Computed values

Task: estimate the RPBE on rescaled PBEsol geometries result for atomic N_ads on the (111) face of Cu (Fm$\bar{3}$m) (close-packed B step (triangular riser) of the non-reconstructed (332) vicinal face, 11.7 Å terrace width, N line density 1 per 7.6 Å of step) (remark: not checked against measurements).
Answer: E$_{terrace}$ − E$_{step}$ (total energies at the most stable site of each kind, positive if the step is preferred) 0.24 eV, change in step energy per unit length on moving N from the terrace to the step -31 meV/Å, log10 of the step-to-terrace site occupancy ratio (most stable site of each, dilute Boltzmann estimate at 25 °C) 4.0, log10 of the step-to-terrace site occupancy ratio (most stable site of each, dilute Boltzmann estimate at 200 °C) 2.5 and log10 of the step-to-terrace site occupancy ratio (most stable site of each, dilute Boltzmann estimate at 400 °C) 1.8